Simulation summary

crystal  system  functional  remark  O 1s chemical shift from the average binding energy in the bulk-like region of the amorphous Si4O5N2 in the absence of the defect [eV]  O 1s initial-state shift with respect to the average binding energy in the interior of the amorphous Si4O5N2 without the defect [eV]  O 1s binding energy shift arising from final-state effects, relative to the average line inside the amorphous Si4O5N2 in the absence of the defect [eV]
Si4O5N2 on Si(001)  O atom (bonded to 2 Si at 1.61 to 1.68 Å with an angle of 119°; 3.2 Å from the defect's centre; 0.6 Å into the Si from the interface) at a Si dangling bond (backed by three Si, a model of the Pb1 centre) with P in place of the Si (charge 0; 0.9 Å into the Si from the interface) in a stack  PBEsol ΔSCF on HSE06 geometries  atoms' shifts narrowly missed their lab check; one small model of the interface; includes this model's interface dipole  -1.29  -0.22  -1.07